- Al$_3$Pt$_2$ [P$\bar{3}$m1], Pt-rich by 0.2 at.%: RPBE + dilute-defect thermodynamics (remark: the same calculation in r2SCAN missed its lab check on diffusion in compounds; a lower path may exist) apparent activation energy for diffusion parallel to c by the Pt vacancy mechanism at 300 °C, formation and migration energies combined 5.51 eV, E$_a$ = E$_f$ + E$_m$ for diffusion along [001] mediated by Al antisite-vacancy pairs at 300 °C, effective value 9.49 eV, E$_a$ = E$_f$ + E$_m$ for diffusion along [001] mediated by Pt antisite-vacancy pairs at 300 °C, effective value 1.70 eV, Q$_{eff}$ for c-axis diffusion via divacancies at 300 °C, E$_f$ + E$_m$ 5.02 eV, effective activation energy of Pt interstitial diffusion along the c axis at 300 °C (formation + migration) 2.87 eV